{"compound": "amorphous InGaZnO4", "system": "Ga atom (bonded to 4 O at 1.83 to 1.89 Å), defect-free, quenched sample 5", "method": "r2SCAN with semicore states", "remark": "such values missed their lab check; a learned potential made the glass; the sign means little, as η is near 1", "C_Q (e²qQ/h) of ⁷¹Ga [MHz]": -17.0}
{"compound": "Ga₂O₃ with an amorphous structure", "system": "Ga atom (bonded to 5 O at 1.89 to 2.06 Å), no defects, quench #1", "method": "HSE06 on r2SCAN geometries", "remark": "such values missed their lab check; a learned potential made the glass", "C_Q (e²qQ/h) of ⁷¹Ga [MHz]": -7.1}